Simulation summary

Formula  Symmetry  Functional  Result  measured
AuSn  Pnma  r²SCAN  calculated bandgap energy 0.00 eV  AuSn (B8_1, P63/mmc): band gap 0 eV (a metal, no gap)
F6 Mn1 Rb1 Sc1  P312  r²SCAN+U  magnitude of the Mn quadrupole coupling constant 12.9 MHz; highest nuclear quadrupole resonance frequency of manganese 3.88 MHz; scandium electric field gradient (V$_{zz}$) 0.88 ×10²¹ V/m²; (V$_{xx}$ − V$_{yy}$)/V$_{zz}$ at the Sc site 0.00; magnitude of the Sc quadrupole coupling constant 4.66 MHz; highest nuclear quadrupole resonance frequency of scandium 1.00 MHz  -
Cu1 F6 Te1  P$\bar{1}$  r²SCAN shifted to the HSE06 gap  refractive index n along b* at 589 nm 1.69; n (λ = 589 nm, E at 33° to a) 1.94; RI at 589 nm (33° from the c axis) 2.02  -
Ba2 Ca1 Cu4 O8  Cmmm  r²SCAN  ΔE$_f$ -1.69 eV atom⁻¹  -